| compound | symmetry | case | method | result |
|---|---|---|---|---|
| SrSbPO6 | P312 | - | DFT-r2SCAN | εs 9 |
| TeSe₃O | P1 | - | MACE-MPA-0 (machine-learned potential) | polycrystalline shear modulus in the Voigt-Reuss-Hill approximation 4.50 GPa; E_VRH 11.71 GPa; Hill-averaged Poisson ratio 0.302; longitudinal sound velocity vl (polycrystalline) 1.895 km/s; transverse wave speed cT in a polycrystalline solid 1.008 km/s; ΘD (elastic) 109.7 K |
| lutetium bismuth oxide (LuBiO₃) | R-3 | at 2 gigapascals | DFT-r2SCAN | lowest zone-center optical phonon frequency (negative if imaginary) 103.2 cm-1; ε∞ (isotropic average) 5.135; long-wavelength index of refraction (isotropic average) 2.266; birefringence (ne − no) -0.054 |
| MoW2N6 | C222 | at 0.5 GPa | optB88-vdW | volume per atom 21 Å³/atom |
| VRhGe | F-43m | - | rSCAN | ΔHf -0.5 eV atom⁻¹ |
| intermetallic NiPd₂Zn | Fm-3m | with the lattice vectors of NiAu₂Zn | DFT-PBEsol | theoretical electronic band gap 0.0 eV |
| vanadium phosphide (VP) | P6₃/mmc | wurtzite-type initial configuration | v2-sregTM | DOS within ~0.2 eV of EF 0.839 states/eV per atom; mean Fermi velocity ⟨vF⟩ 2.192 10⁵ m/s |
| palladium lead fluoride (PdPbF₆) | R-3m | - | DFT-PBEsol | ΔHf -1.7 eV atom⁻¹ |